DFT results

A (110)-oriented film of CsCl (cesium chloride) (thickness ≈ 8 Å) was studied in PBE0@PBE, where its valence band maximum below the vacuum level equals 6.81 eV.
Within EAM (force field), the (1 1 1) surface of Cu (copper) (8.4 Å slab) is found to have a surface energy γ of 1.50 J m⁻². When Cu (Fm-3m) is measured, the mean surface energy is 1.67 J/m².